Computed values

When magnesium fluoride (space group P42/mnm, #136) (rutile-type, pulled along [001] with all other stress components at zero) is calculated with r2SCAN, the bond distance r_Mg–F (bond with the largest elongation, ε_tensile = 0%) is 1.988 Å, the bond distance r_Mg–F (bond with the largest elongation, ε_tensile = 1%) is 1.996 Å, the bond distance r_Mg–F (bond with the largest elongation, ε_tensile = 2.5%) is 2.008 Å, the bond distance r_Mg–F (bond with the largest elongation, ε_tensile = 5%) is 2.030 Å, the bond distance r_Mg–F (bond with the largest elongation, ε_tensile = 7.5%) is 2.053 Å and the bond distance r_Mg–F (bond with the largest elongation, ε_tensile = 10%) is 2.077 Å.